DFT results

CdMgGe2P4 in I-4, temperature: 300, mass of: Mg, mass: 65.4 by Boltzmann equation in the hybrid HSE06, with Mg's mass set to 65.4 => κC/(κP + κC) at room temperature (phonon BTE, HSE06, mass substitution on one element) 0.00 %, four-phonon scattering fraction for heat-carrying phonons at room temperature (BTE, HSE06, one element's mass changed) 10.0 %, Λ50% of κL accumulation (300 K, BTE, HSE06, one element's mass changed) 378.6 nm, a-axis lattice thermal conductivity at room temperature (BTE, HSE06, atomic mass of one element modified) 17.57 W/(m·K), κph,b (300 K, HSE06 BTE, modified mass for one atomic species) 17.57 W/(m·K), κph parallel to c at room temperature from the Peierls–Boltzmann equation at the HSE06 level, with one element assigned a different mass 17.41 W/(m·K)